Simulation summary

Crystal  Space group  System  Theory  Remark  Result
AlFe4Si3  P4/mmm, #123  biaxially strained by -2.4% in the (100) plane, cell otherwise fixed  MACE-MPA-0 (machine-learned potential)  -  strain energy Es 29.07 meV/atom; average of the two in-plane principal stresses (tension taken as positive) -20.18 GPa
AlCoFe2Sc2  C2/m, #12  biaxially strained by -2% in the (100) plane  SevenNet-l3i5 (machine-learned potential)  -  strain energy Es 5.597 meV/atom; average of the two in-plane principal stresses (tension taken as positive) -3.074 GPa
Na2H11PO8  Pmn21  +1.5% uniaxial strain along [100]  PET-OMat-S+D3(BJ) (machine-learned potential)  -  strain energy Es 0.331 meV/atom; applied uniaxial stress (σ > 0 for tension) 0.729 GPa
ordered Mo0.75W0.25O3  Cm, #8  biaxially strained by +2% in the (001) plane  r²SCAN+rVV10  -  strain energy Es 7.466 meV/atom; average of the two in-plane principal stresses (tension taken as positive) 4.808 GPa
Cs2KMg2Te4Tl  Cm, #8  [100], [010] shear strain component = +4.5%  MACE-MPA-0 (machine-learned potential)  -  strain energy Es 2.959 meV/atom; σ_shear 0.480 GPa
CoNi4Pd  C2/m, #12  ε_[100] = +3%, uniaxial  EAM (force field)  -  strain energy Es 3.379 meV/atom; applied uniaxial stress (σ > 0 for tension) 3.157 GPa
S7SeSn3Ti  R3m, #160  +2% strain along the [0001] axis, no transverse cell relaxation  DFT-PBEsol  -  strain energy Es 2.206 meV/atom; applied uniaxial stress (σ > 0 for tension) 1.662 GPa
PdPtGe  P63mc  +2.4% biaxial strain in the (0001) plane, other dimensions held  MACE-MPA-0 (machine-learned potential)  -  strain energy Es 19.45 meV/atom; average of the two in-plane principal stresses (tension taken as positive) 7.449 GPa
Au12CuZn3  Im-3m, #229  biaxially strained by -1.2% in the (001) plane  DFT-PBEsol  -  strain energy Es 0.919 meV/atom; average of the two in-plane principal stresses (tension taken as positive) -0.821 GPa
L12 Pd3Ti  -  biaxially strained by -2% in the (111) plane  MACE-MPA-0 (machine-learned potential)  -  strain energy Es 15.87 meV/atom; average of the two in-plane principal stresses (tension taken as positive) -8.848 GPa
In2Ga3As5  Imm2  +2% biaxial strain in the (001) plane  DFT-PBEsol  -  strain energy Es 5.302 meV/atom; average of the two in-plane principal stresses (tension taken as positive) 1.730 GPa
InGa3Te2Se2  Cm  -2% uniaxial strain along [010]  r²SCAN+D3(BJ)  -  strain energy Es 2.845 meV/atom; applied uniaxial stress (σ > 0 for tension) -1.542 GPa
ordered HfPtS1.5Se2.5  P3m1, #156  ε_[1-100] = -1%, uniaxial  PET-MAD-S 1.6+D3(BJ) (machine-learned potential)  -  strain energy Es 0.732 meV/atom; applied uniaxial stress (σ > 0 for tension) -1.102 GPa
O4SnSr2  P42/ncm, #138  biaxially strained by +3.6% in the (001) plane, cell otherwise fixed  PET-OMAD-S (machine-learned potential)  -  strain energy Es 25.90 meV/atom; average of the two in-plane principal stresses (tension taken as positive) 7.147 GPa
calcite-type CMnO3  -  ε_[0001] = +2%, uniaxial  MACE-MPA-0 (machine-learned potential)  -  strain energy Es 1.338 meV/atom; applied uniaxial stress (σ > 0 for tension) 1.932 GPa
GeIn2O6Pt  R3, #146  ε_[0001] = +1.2%, uniaxial  DFT-HSE06  -  strain energy Es 0.634 meV/atom; applied uniaxial stress (σ > 0 for tension) 1.613 GPa
Cu3NiPt4  P4/mmm, #123  ε_[100] = +1.5%, uniaxial  PET-OMat-S (machine-learned potential)  -  strain energy Es 1.216 meV/atom; applied uniaxial stress (σ > 0 for tension) 1.899 GPa
S3Se3TiZr2  R3, #146  ε_[11-20] = +0.5%, uniaxial  r²SCAN+D3(BJ)  -  strain energy Es 0.191 meV/atom; applied uniaxial stress (σ > 0 for tension) 0.619 GPa
Ga2La  P6/mmm, #191  +2% strain along the [1-100] axis, no transverse cell relaxation  PET-OMat-S (machine-learned potential)  -  strain energy Es 3.917 meV/atom; applied uniaxial stress (σ > 0 for tension) 2.589 GPa
cubic Cl3CsPb  Pm-3m, #221  biaxially strained by +0.5% in the (001) plane  vdW-DF-C09  -  strain energy Es 0.396 meV/atom; average of the two in-plane principal stresses (tension taken as positive) 0.352 GPa
Hg3ZnS2Te2  P3m1  +2.4% biaxial strain in the (0001) plane  SevenNet-l3i5+D3(BJ) (machine-learned potential)  -  strain energy Es 6.670 meV/atom; average of the two in-plane principal stresses (tension taken as positive) 1.530 GPa
Au2Ti  I4/mmm, #139  [100], [001] shear strain component = +1.2%  MACE-MPA-0 (machine-learned potential)  -  strain energy Es 0.559 meV/atom; σ_shear 0.868 GPa
Bi2Te3  Fdd2, #43  biaxially strained by +2% in the (100) plane, cell otherwise fixed  GFN1-xTB (tight binding)  doubtful: it relaxed to a cell whose proportions differ from the given one's by over 8%  strain energy Es 6.485 meV/atom; average of the two in-plane principal stresses (tension taken as positive) 1.625 GPa
LiAs3O8  C2/m  +3% biaxial strain in the (001) plane  DFT-PBEsol  doubtful: two programs disagree under PBEsol  strain energy Es 13.44 meV/atom
Mn3Sn  Fm-3m, #225  ε_[001] = -4.5%, uniaxial  PET-OMat-S (machine-learned potential)  not the ground state  strain energy Es 7.329 meV/atom; applied uniaxial stress (σ > 0 for tension) -4.108 GPa
ordered NbMo2.5W2.5  P2/c, #13  biaxially strained by -0.5% in the (001) plane  CHGNet 0.3.0 (machine-learned potential)  -  strain energy Es 0.589 meV/atom; average of the two in-plane principal stresses (tension taken as positive) -1.137 GPa
ordered Ge0.875Si0.125  Cm, #8  ε_[100] = +1.5%, uniaxial  GFN1-xTB (tight binding)  -  strain energy Es 1.660 meV/atom; applied uniaxial stress (σ > 0 for tension) 1.453 GPa
Ag4Ca3In2  C2/m, #12  ε_[100] = +1.2%, uniaxial  SevenNet-l3i5 (machine-learned potential)  -  strain energy Es 0.410 meV/atom; applied uniaxial stress (σ > 0 for tension) 0.434 GPa
Mg2SnCdSe4  C2/m  +1.5% biaxial strain in the (010) plane, other dimensions held  PET-MAD-S 1.6 (machine-learned potential)  -  strain energy Es 4.428 meV/atom; average of the two in-plane principal stresses (tension taken as positive) 2.005 GPa
AgCa2Ga4Pd3  P-4m2, #115  biaxially strained by +0.5% in the (001) plane  PET-OMAD-S (machine-learned potential)  -  strain energy Es 0.135 meV/atom; average of the two in-plane principal stresses (tension taken as positive) 0.227 GPa
SnGeBi4Se8  -  sheet, +4% biaxial strain in its plane  PET-OMat-S+D3(BJ) (machine-learned potential)  -  strain energy Es 14.75 meV/atom; mean in-plane 2D stress (positive = tensile) 2.768 N/m
In3GaSe4  R3m  +2% biaxial strain in the (0001) plane, other dimensions held  PET-MAD-S 1.6+D3(BJ) (machine-learned potential)  -  strain energy Es 6.390 meV/atom; average of the two in-plane principal stresses (tension taken as positive) 1.768 GPa